Crystal & Method & Electron barrier from the first layer into the second [eV] & Hole barrier from the first layer into the second [eV] & Theoretical first layer's gap [eV] & Theoretical second layer's gap [eV] \\
\hline
GaSb–AlAs$_{1-x}$Sb$_x$ (x = 0.6875) heterointerface (substrate: AlAs$_{0.3125}$Sb$_{0.6875}$(001)) & HSE06 + spin-orbit coupling & 0.153 & 0.671 & 0.671 & 1.50 \\